Computed values

Ca2Pd6As3 (P-62m) by DFT-r2SCAN => density of electronic states g(E) within roughly 0.4 eV on either side of the Fermi level 0.318 states/eV per atom
OsSbTe (#14) by DFT-PBEsol => E_form -0.1 eV/atom
CaZnO2 (calcium zinc oxide) (#62), (0 0 1) facet, 16.0 Å film by r2SCAN+D3(BJ)-ATM => surface energy per unit area 1.6 J m⁻²
TiSn3O8 (titanium tin oxide) (#71) by DFT-HSE06 => V/N 12 A^3/atom
MgSnSi2O6 (#146), ultrathin sheet, 2 layers by r2SCAN+D3(BJ) => electron band mass 1.17 m0
Sc2PtPd intermetallic (#123), neutral Pd vacancy, 32-atom cell, from the pure elements by DFT-r2SCAN => formation enthalpy 1.8 eV
YZr3C2S2 (#156), (11-20) facet, 6.9 Å film by DFT-r2SCAN => electron work function 3.1 eV
La4GeSb, thin film exposing the (001) face, about 9 Å thick (on the ordered crystal's own axes), with Bi for the outermost Sb by DFT (LDA) => density of electronic states g(E) within roughly 0.2 eV on either side of the Fermi level 1.323 states/eV per atom
MnCuGa intermetallic (#189) by DFT-PBEsol => lowest zone-center optical phonon frequency (negative if imaginary) 81.39 cm-1
CdZn7S7Se (Pm), neutral S interstitial, 32-atom cell, from the pure elements by MACE-MPA-0 (machine-learned potential) (remark: doubtful) => formation enthalpy 1.8 eV
Hf2Se3 (hafnium selenide) (#15) by DFT-HSE06 (remark: doubtful: it includes the strain energy of another functional's geometry) => E_form -1.3 eV/atom
Ta2W2MoN5 (tantalum tungsten molybdenum nitride) (#187), neutral N vacancy (next to 3 Mo and 3 W), 40-atom cell by OFR2 => density of electronic states g(E) within roughly 0.4 eV on either side of the Fermi level 0.330 states/eV per atom
BaBi2O6 (barium bismuth oxide) (#70), (0 1 0) facet, 4.0 Å film by DFT-HSE06 => calculated smallest valence-to-conduction band gap at the same k-point 3.018 eV [expt.: bulk BaBi2O6 (P-31m): optical gap 2.6 eV (diffuse reflectance)]
Co2ZnSi (cobalt zinc silicide) (#123), (1 1 0) facet, 7.6 Å film by DFT-PBEsol => surface energy per unit area 2.2 J m⁻²
Ti2Mo5 (R-3m), (0001) surface, 12.7 Å film by DFT-PBEsol => density of electronic states g(E) within roughly 0.2 eV on either side of the Fermi level 0.928 states/eV per atom
Ba2Pd4InSn3 intermetallic (#115) by DFT-PBEsol => density of electronic states g(E) within roughly 0.4 eV on either side of the Fermi level 0.597 states/eV per atom